Calculated properties

| formula | case | theory | remark | result |
|---|---|---|---|---|
| amorphous In-Ga-Zn-O (In:Ga:Zn = 3:2:1) | O atom (bonded to 2 In, 1 Ga and 1 Zn; 3.26 Å from the defect) at an O vacancy (charge 0; the missing O was bonded to 3 In and 1 Ga; nearest metals Ga at 1.6 Å, In at 2.0 Å, In at 2.6 Å, In at 2.6 Å and In at 3.6 Å) | LAK on r²SCAN geometries | such values missed their lab check; a learned potential made the glass | quadrupole coupling C_Q of ¹⁷O -1.84 MHz |
| bare hexagonal La2O3(0001) | ordered monolayer of the phosphonic acid C8H19O3P (R-PO(OH)2 → RPO3H* + H*, R = octyl, H* on a surface anion), grafting density 4.99 molecules/nm², 2 per simulation cell | rev-vdW-DF2 | this kind of calculation missed its lab check; such tilts were far too large; protons moved, so the layer isn't quite the equation's product; includes a rearrangement of the surface | mean tilt of the tails from the surface normal 12.5 degrees |
| hexagonal boron nitride | boron vacancy (V_B), at the measured lattice, charge 0, spin 1/2, about C2v symmetry, nucleus: N with 3 B at 1.44 to 1.45 Å, 2.38 Å from the atom with the most spin, mean of 4 alike | r²SCAN on HSE06 geometries | may be spin-contaminated; in a test radical the isotropic part was over 25% off the all-electron value | isotropic ¹⁴N hyperfine coupling a 13.8 MHz; axial ¹⁴N hyperfine coupling b (A∥ = a + 2b) 2.94 MHz |
| bixbyite yttrium oxide | yttrium vacancy (V_Y), Y site with O coordination number 6 and average bond distance 2.28 Å, supercell moment 0 μB for charge -1, 1 μB for charge -2, metastable atomic arrangement for charge -2 | HISS | one charge is never the lowest (negative U); a lower electronic state was found; one vibration describes it poorly; the host also self-traps holes; such barriers missed their lab check, and real ones can be far lower | classical capture barrier from the configuration-coordinate curves (hole capture at charge -2) 0.74 eV |